Computed values

Q: What does r2SCAN+rVV10 give for the reaction O-H* + Ru(tmm)(CO)3 → O-Ru(CO)3(tmm·H)* (Ru(tmm)(CO)3 = tricarbonyl(trimethylenemethane)ruthenium) at a full inhibitor layer of (3-aminopropyl)triethoxysilane (bound by APTES + H* → SiC7H18NO2* + C2H6O; 1.4 per nm²), less one molecule per cell, on amorphous SiO2 with 4.1 OH per 100 Å² of surface (cell footprint 1.45 nm²) (remark: not checked against measurements; from a constrained structure, not a true saddle; one patch of a glass that a learned potential made; the slab has a lower form)?
A: The E_TS relative to the separated reactants is 0.61 eV, the reaction barrier from the adsorbed state is 1.39 eV and the ΔE‡ shift of the TS level by the inhibitor (inhibited − uninhibited, best site on each) is 0.44 eV.